First-principles data

DFT (r2SCAN) gives a molecule of O2 occupying an interstice in an amorphous oxide of In and Zn in the atomic ratio 5:1 (charge 0, O2 molecule with spin multiplicity 3, neither oxygen atom bound to a metal) (remark: a learned potential made the glass) a r(O–O) of 1.210 Å, a highest harmonic LVM wavenumber of the defect in a rigid host of 1524 cm^-1 and an average Bader charge of those O atoms of -0.07 e.